Computed values

1. β-Si3N4(0001) with 6.0 NH2 and 6.0 NH per nm², reaction Si-N-H* + Ti(NMe2)4 → Si-N-Ti(NMe2)3* + HNMe2 (next cycle's ligand exchange; following N-H* + SiCl4 → N-SiCl3* + HCl and then N-SiCl3* + NH3 → N-SiCl2(NH2)* + HCl and then N-SiCl2(NH2)* + NH3 → N-SiCl(NH2)2* + HCl and then N-SiCl(NH2)2* + NH3 → N-Si(NH2)3* + HCl; the grafted Si is bonded to one NH of the surface), 1.50 nm² cell: r2SCAN+rVV10 slab HOMO energy vs. vacuum before reaction -4.33 eV, vacuum-aligned lowest empty level of the slab before the surface reaction -0.68 eV, Δμ_z per cell at the TS relative to the surface before reaction (z along the outward normal) -0.24 e Å
2. TiSi2 (No. 70), substitutional Y impurity at the Ti site: DFT-r2SCAN (remark: not checked against measurements) dissolution energy of Y with elemental bulk Y and Ti as reference states 2.32 eV
3. tungsten vacancy close to the a-Al2O3/ML-WSe2 interface, in monolayer WSe2, 3.2 Å from interface 2, coordinated by 6 Se: HSE06+D3(BJ) (remark: one site in one model) net magnetic moment (spin only) in charge state 0 0.00 μ_B, d(Se–Se), shortest across the vacancy in the 0 charge state 3.21 Å
4. wurtzite ZnO alloyed with Be at 8.33% of the cation sites, (0001) thin film under +3% biaxial strain, one quasirandom Zn44Be4O48 supercell: r2SCAN+rVV10 (remark: this method missed its lab check) ε_∞,⊥ 4.24, ε_∞,∥ 4.23
5. reaction SiH2I2* → SiHI2* + H* on Ni-terminated δ-Ni2Si(100) (axes b < a < c) precovered with 5.7 CO per nm², surface cell area 1.05 nm²: rev-vdW-DF2 (remark: this method missed its lab check on clean surfaces' barriers; the layer rearranges into a higher form than its reference, and a lower one may exist; no saddle was found on the path) ΔE from the separately adsorbed products to the top of the proposed path 0.29 eV, highest energy on the proposed pathway, relative to the vapour-phase reactant -1.65 eV, peak energy shift ΔE_peak vs. the clean surface (proposed path, gas-referenced energies) 0.81 eV
6. phosphosilicate glass (PSG) with P:Si = 1:8 (Si32P4O74 model), reaction P=O + HCl → P(Cl)-OH of one molecule with one P=O bond, a 1.45-Å double bond chosen so that both the transition state and the product are low in energy, with 4 O on the attacked P and 1 P on the double-bonded O: rev-vdW-DF2 on r2SCAN+rVV10 geometries (remark: the same calculation in r2SCAN+rVV10 missed its lab check on reaction energies; the glass is a bond-switching model) reaction energy ΔE referenced to the isolated molecule and the bare glass, negative if favorable 0.65 eV
7. the reaction H2* → 2 H* on Al/Ir-terminated IrAl(110) precovered with 4.9 I per nm², 1.02 nm² cell: harmonic transition-state theory on rev-vdW-DF2 (remark: this method missed its lab check on clean surfaces' barriers; it may split as it lands) decadic logarithm of the forward rate coefficient in s⁻¹ at 200 °C -0.4, decadic logarithm of the forward rate coefficient in s⁻¹ at 300 °C 1.4, decadic logarithm of the forward rate coefficient in s⁻¹ at 400 °C 2.7
8. S-doped Σ11 (113)[1-10] symmetric tilt grain boundary in fcc Au, Au substitutional site, 1.2 Å off the boundary plane, 1 solute/0.71 nm²: DFT-r2SCAN (remark: this method missed its lab check) E_seg relative to a substitutional site in bulk Au (negative if bound) -0.30 eV
9. clean (110) surface of copper, band of the umbrella of CH3 bonded to N (mixed with the antisymmetric deformation of CH3 bonded to Si; 2 modes per cell) at the reacting site after the step SiMe3(NMe2) → SiMe3* + NMe2*, cell area 1.1 nm²: r2SCAN+rVV10 (remark: such values missed their lab check in r2SCAN+rVV10; the product may have lower forms) harmonic vibrational frequency (intensity-weighted average) 1422 cm^-1, harmonic wavenumber with deuterium substituted for hydrogen 1092 cm^-1
10. clean (0001) surface of ruthenium, Al atom (bonded to 3 Ru of the surface) of the adsorbed product of the step AlMe2* → AlMe* + Me* (earlier: AlMe3 monomer dissociates at its bond to Me), θ = 0.99 nm⁻²: r2SCAN ΔSCF on r2SCAN+rVV10 geometries (remark: its lab check passed, but had no case like this; one Me had left the Al atom beforehand, which the equation doesn't show; its calibration, in a metal, may not carry over; the product may have lower forms) Al 2p3/2 core-level binding energy relative to E_F (calibrated against one experimental peak) 71.93 eV
11. atomic I adsorbed on Si-terminated tetragonal WSi2(112) precovered with 14.5 Si per nm², 1.24 nm² cell: rev-vdW-DF2 (remark: the search may have missed a lower arrangement of the layer) shortest I–Si bond length between adsorbate and surface 2.53 Å
12. Q³ α-cristobalite SiO2(101) surface (4.9 SiOH nm⁻²), band of the Si-O stretch of OH bonded to Si (mixed with the symmetric N-C stretch of CH3 bonded to N; the higher in wavenumber of 2 such; 2 modes per cell) at the reacting site after the step O-H* + Mo(NMe2)4 → O-Mo(NMe2)3* + HNMe2, cell area 1.6 nm²: r2SCAN+rVV10 (remark: not checked against measurements; the product may have lower forms) IR intensity per cell with the field normal to the surface 150 km/mol
13. interstitial H near the Si(110)/SiO2 interface, d = 3.0 Å from interface 2 into a-SiO2, bonding: 1 O (q = +1), 1 Si (q = -1): TASK (remark: one site in one model; a metastable level in HSE06; its rebonding leaves an atom further out short of a bond; the H stays a proton, with its electrons on the stack's own atoms; its depth differs with its charge; the same calculation in HSE06 missed its lab check) defect level (0/-1) above E_V of silicon 0.81 eV
14. amorphous NbN with one Nb atom replaced by Si, sample mean, one value per site: PBEsol on r2SCAN geometries (remark: not checked against measurements; a learned potential made the glass; only 2 sites gave a value; sites were chosen for an easy hop of the host's atom) vacancy binding energy, E_b, with a neighbouring Nb vacancy (positive if attractive) 0.11 eV, activation energy offset from niobium self-diffusion by vacancy hopping (migration energy difference minus vacancy binding energy) -0.31 eV
15. the product complex of the gas-phase ligand exchange NiCl2 + SiH2I2 → NiClI + SiH2ClI, triplet: PBE0-D3(BJ)//ωB97X-D3(BJ) (remark: not checked against measurements) enthalpy minus the summed enthalpies of the isolated reactants, all at 298 K -80.1 kJ/mol
16. gaseous CH3, name: methyl radical: binary-encounter-Bethe (BEB) theory on G0W0 levels//ωB97X-D3(BJ) (remark: this method missed its lab check) peak electron-impact TICS 3.26 Å²
17. unfunctionalized hexagonal La2O3(0001), reaction La* + Htfac(g) → La(tfac)* + H* (on O) (tfac = trifluoroacetylacetonate) at a top La atom (originally bonded to 6 O), 1.20 nm² surface cell: RPBE//r2SCAN+rVV10 (remark: not checked against measurements) energy of reaction for ligand uptake -0.64 eV
18. low-density a-InGaZnO4 model with ρ = 5.53 g·cm⁻³, O atom (bonded to 3 In and 1 Ga; 3.29 Å from the defect) at interstitial H (charge +1; as a hydroxyl; nearest metals In at 2.5 Å, In at 2.6 Å, Ga at 2.9 Å, In at 3.2 Å and In at 3.5 Å): DFT-r2SCAN (remark: not checked against measurements; a learned potential made the glass; without the cell's charged background, about 0.2 eV higher per unit of positive charge; with the core hole its sign may differ) initial-state contribution to the O 1s binding energy shift from the average over O atoms in the defect-free film -0.14 eV, defect-induced initial-state shift in the O 1s binding energy of the same atom 0.03 eV
19. the aqueous oxidation of the Ga-P bond of Ga(OH)2(H2O)-PH2 (a cluster model of GaP) by H2O2, 4 further explicit waters, etchant at 1 mol/L, multistep oxidation: LC-ωPBE-D3(BJ)/SMD//B3LYP-D4 (remark: this method missed its lab check; includes the metal's uptake of water; the metal may hold too few waters) Gibbs free energy change from the separated reactants to the product complex at 25 °C -360.5 kJ/mol
20. clean monoclinic ZrO2(001) surface, etch step Cl2(g) → Cl (on 1 O and 2 Zr) + Cl (on 1 Zr) (Cl2 breaking its Cl-Cl bond), 1.07 nm² surface cell: r2SCAN+rVV10 (remark: the molecule's bond ends only stretched, and its full parting wasn't followed; the surface is metastable, as it has a lower form) change in surface-normal dipole per cell with products adsorbed vs. the pre-reaction surface (outward positive) -0.22 e Å
21. Ga vacancy near the interface of coherently strained In0.5Ga0.5As on InP(001), depth 5.2 Å in In0.5Ga0.5As from interface 1, 4 As nearest neighbours: DFT-r2SCAN (remark: one site in one model; shallow levels aren't counted; the defect moves or rebonds away from this site) thermodynamically stable charge state for all Fermi levels in the In0.5Ga0.5As gap 1 e
22. organosilicate glass (SiCOH) with CH3/Si = 1/3 (Si30C10O55H30 model), reaction Si-O + H2S → Si-SH + H-O of one molecule with one Si-O bond, one representative site, d(Si–O) = 1.62 Å, ∠Si–O–Si = 136°, attacked Si bound to 4 O, leaving O to 2 Si: PBE0-D3(BJ) on r2SCAN+rVV10 geometries (remark: barely checked against measurements; the glass is a bond-switching model; probably about 0.2 eV too low, to judge by coupled cluster on molecules; the highest of 2 saddles) ΔE‡ (relative to the separated gas molecule and glass) 1.82 eV, energy barrier relative to the most stable pre-reaction complex at the bond 2.28 eV
23. IrO2 (P42/mnm), Re migration by the vacancy mechanism, on Ir's site, paired with a vacancy of Ir: PBEsol on r2SCAN geometries (remark: not checked against measurements) solute–vacancy binding energy (positive = attractive) 1.61 eV
24. gaseous HfCl3(OiPr), name: trichloro(isopropoxo)hafnium: binary-encounter-Bethe (BEB) theory on Hartree-Fock orbitals with an ωB97M-V threshold (remark: not checked against measurements) Maxwellian EII rate coefficient at kT_e = 2 eV 2.7e-16 m³/s, Maxwellian EII rate coefficient at kT_e = 3 eV 2.9e-15 m³/s
25. Al3Sc (Pm-3m), L12 structure, under a constant hydrostatic pressure of 8 GPa, in shear on (111) along [11-2], other stresses relaxed, stress and strain counted from the hydrostatic state: DFT-r2SCAN strain enthalpy ΔH at shear strain γ = 19.5% 123.3 meV per atom, strain enthalpy ΔH at shear strain γ = 21% 136.6 meV per atom, strain enthalpy ΔH at shear strain γ = 21.9% 144.3 meV per atom, strain enthalpy ΔH at shear strain γ = 22.8% 151.9 meV per atom, strain enthalpy ΔH at shear strain γ = 24.5% 166.0 meV per atom
26. h-BN (No. 194), B vacancy, at the measured lattice, charge 0, spin 1/2, about C2v symmetry, nucleus: B with 3 N at 1.44 to 1.45 Å, 3.72 Å from the atom with the most spin, mean of 2 alike: r2SCAN on HSE06 geometries (remark: may be spin-contaminated; in a test radical the isotropic part was over 25% off the all-electron value) isotropic ¹¹B hyperfine coupling constant 9.22 MHz, ¹¹B anisotropic hyperfine constant b (A∥ = a + 2b) 1.51 MHz
27. interfacial Sn in the Rh(111)/Ti-TiN(111) coincidence interface (Ti-terminated TiN), preferred site, area per solute 1.00 nm², surface cell ratio 16:13, relative rotation 13.9°, residual TiN strain -0.4% / -0.4%: DFT-r2SCAN (remark: an idealized interface, with no sites tried inside the TiN) closest Sn-Rh separation at the solute atom 2.71 Å, net atomic charge of the Sn solute (Bader) 0.81 e, μ_Hirshfeld(Sn solute) 0.00 μ_B, atomic volume of the Sn solute (Voronoi) 14.9 Å3
28. interstitial F atom at the commensurate interface between the Si-terminated (111) surfaces of CoSi2 and 3C-SiC, most stable interstitial site that displaces no host atom, one solute atom per 1.10 nm², matched at 9:13 surface cells, rotated by 13.9°, SiC strained by 1.5% and 1.5%: DFT-r2SCAN (remark: not checked against measurements; an idealized interface, with no sites tried inside the SiC) segregation energy from its most stable form, which pushes one Co off its site into an interstice, in bulk CoSi2 (negative if bound) -1.86 eV
29. wurtzite GaN (P63mc), interstitial Ag, charge +1, atom: N with 3 Ga at 1.87 to 1.95 Å and 1 Ag at 2.06 Å, 2.1 Å from the defect: PBEsol ΔSCF on r2SCAN geometries (remark: such values missed their lab check) N 1s BE shift vs. pristine crystal -0.41 eV
30. gas-phase reaction Ru(OH)F4 + H2O → Ru(OH)2F3 + HF: transition-state theory with Eckart tunneling on r2SCAN-D4//ωB97X-D3(BJ) (remark: the same calculation in ωB97M-V missed its lab check on rates; needs a change of spin, so may be far slower; overstated, as the saddle lies below the reactants) log₁₀ of the high-pressure limiting rate coefficient in cm³ molecule⁻¹ s⁻¹ for the quartet channel at 100 °C -10.7, log₁₀ of the high-pressure limiting rate coefficient in cm³ molecule⁻¹ s⁻¹ for the quartet channel at 200 °C -10.6, log₁₀ of the high-pressure limiting rate coefficient in cm³ molecule⁻¹ s⁻¹ for the quartet channel at 300 °C -10.6, log₁₀ of the high-pressure limiting rate coefficient in cm³ molecule⁻¹ s⁻¹ for the quartet channel at 400 °C -10.6
31. diamond cubic Si, Te substitutional adjacent to a Se substitutional, charge +1, spin 1/2, about C3v symmetry, nucleus: Te with 3 Si at 2.57 Å, part of the defect, 4.08 Å from the atom with the most spin: DD-PBE0 on HSE06 geometries (remark: probably depends on the cell's size; sensitive to the k-mesh; the isotropic part lacks core polarization) ¹²⁵Te isotropic hyperfine parameter a -460 MHz, anisotropic ¹²⁵Te hyperfine constant b (A∥ = a + 2b) -4.68 MHz
32. V_O+H complex in a-SnZnO with Sn:Zn = 2:1: HSE06 (relaxed in HSE06) (remark: a learned potential made the glass; not checked against measurements; in r2SCAN it would probably ionise first at some sites) standard deviation over sites of the lowest single-hop barrier, charge +1, from H on metal to a hydroxyl 0.58 eV